First-principles data

When the reaction Ti(NMe2)4 → Ti(NMe2)3* + NMe2* (Ti(NMe2)4 = tetrakis(dimethylamido)titanium) on Cu(111) (clean surface) (0.88 nm² supercell) is calculated with r2SCAN+rVV10 (remark: crowded by its periodic images), the Ti-N distance at the transition state (a bond that the reaction breaks) is 3.19 Å and the lower bound on the transition state's imaginary frequency is 131 cm-1.